DFT results

- NiAl (Pm-3m), step along [011] on the Al-ended (100) surface, unreconstructed, one layer high, from the vicinal (5 -1 1) surface with terraces 10.1 Å wide, lowest-energy edge termination in PBEsol at midway chemical potentials, whose least coordinated atom is Al with 7 neighbours, with 1 fewer Al atom per period than the crystal and its terraces would have: PBEsol (remark: the same calculation in r2SCAN+rVV10 missed its lab check) step formation energy per period (chemical potentials midway between the pure elements' limits) 382 meV, step formation energy per length (chemical potentials midway between the pure elements' limits) 94.3 meV/Å, step formation energy per period (Ni-rich, at pure Ni's chemical potential) -298 meV, step formation energy per period (Al-rich, at pure Al's chemical potential) 1061 meV